Simulation summary

crystal & system & method & remark & result \\
\hline
bare Rh(111) & C atom (bonded to 2 F and C, and to Rh of the surface; one of 2 alike) of intact adsorbed hexafluorobutadiene, coverage 1.01 per nm² & r²SCAN ΔSCF on r²SCAN+rVV10 geometries & its lab check passed, but had no case like this & C 1s binding energy (referenced to the Fermi level, calibrated to one measured line) 287.19 eV \\
amorphous InGaZnO4 with a low mass density of 4.75 g cm⁻³ & Ga atom (bonded to 4 O; 3.60 Å from the defect) at an O vacancy holding one H (charge -1; as H on metal; the missing O was bonded to 1 In, 1 Ga and 1 Zn; nearest metals Zn at 1.6 Å, Ga at 2.0 Å, In at 2.5 Å, Ga at 3.2 Å and Zn at 3.7 Å) & DFT-r2SCAN & not checked against measurements; a learned potential made the glass; metals trap two of the electrons, and in HSE06 such forms are almost never as stable as charge +1; without the cell's charged background, about 0.2 eV higher per unit of positive charge; with the core hole its sign may differ & initial-state Ga 1s binding energy relative to the average for gallium in the defect-free film 0.35 eV; defect-induced initial-state shift in the Ga 1s binding energy of the same atom -0.03 eV \\